DFT results

PBEsol predicts that a (100) film of Pb4CdTe5 (about 8 Å thick ({322} on the underlying cubic axes)) has a theoretical smallest direct gap of 0.545 eV.
r²SCAN gives tetragonal ZnCa4O5(110) (space group I4) (10.4 Å thick film) a theoretical smallest direct gap of 2.731 eV.
rev-vdW-DF2 gives a sheet of PbCN2 (space group Pnma) (1 layer) a theoretical smallest direct gap of 2.171 eV.
HSE12s+SOC predicts that monoclinic SrGeN2(001) (space group P2_1/c) (13.1 Å thick film) has a theoretical smallest direct gap of 2.615 eV.